With r2SCAN+rVV10, we obtain for Cl6IrKNa2 [No. 146] a valence-band separation Ev1 − Ev2 of 0.01 eV.
With r2SCAN+rVV10, we obtain for Ba8Sb6Sr [No. 148] a valence-band separation Ev1 − Ev2 of 0.38 eV.
Calculations on H8N4RbY [No. 15] with DFT (r2SCAN) yield a valence-band separation Ev1 − Ev2 of 0.00 eV.
With r2SCAN+rVV10, we obtain for Br6KNaPb2 [No. 146] a valence-band separation Ev1 − Ev2 of 0.83 eV.
With r2SCAN+rVV10, we obtain for C13H14Cl2N2Zn [P21/m] a valence-band separation Ev1 − Ev2 of 0.00 eV.
With r2SCAN+rVV10, we obtain for K3TlBr6 [P21/c] a valence-band separation Ev1 − Ev2 of 0.00 eV.
Calculations on K2PmScSe4 [P2/m] with r2SCAN+rVV10 yield a valence-band separation Ev1 − Ev2 of 0.00 eV.
Calculations on AlAs3Ca3 [No. 64] with r2SCAN+rVV10 yield a valence-band separation Ev1 − Ev2 of 0.00 eV.
With r2SCAN+rVV10, we obtain for CeCl2I4K2 [No. 12] a valence-band separation Ev1 − Ev2 of 0.25 eV.
Calculations on orthorhombic tin difluoride with DFT (r2SCAN) yield a valence-band separation Ev1 − Ev2 of 0.64 eV.
Calculations on CsSSe2Ti [No. 2] with r2SCAN+rVV10 yield a valence-band separation Ev1 − Ev2 of 0.29 eV.
Calculations on BaCuDyTe3 [No. 63] with r2SCAN+rVV10 yield a valence-band separation Ev1 − Ev2 of 0.01 eV.
With r2SCAN+rVV10, we obtain for Cs3KMo2S8 [P-3m1] a valence-band separation Ev1 − Ev2 of 0.01 eV.
Calculations on Bi2CuSbSe5 [Cmc21] with r2SCAN+rVV10 yield a valence-band separation Ev1 − Ev2 of 0.00 eV.
With r2SCAN+rVV10, we obtain for BiRb3Se3 [No. 198] a valence-band separation Ev1 − Ev2 of 0.00 eV.
Calculations on Ca2LuTaO6 [P21/c] with DFT (r2SCAN) yield a valence-band separation Ev1 − Ev2 of 0.00 eV.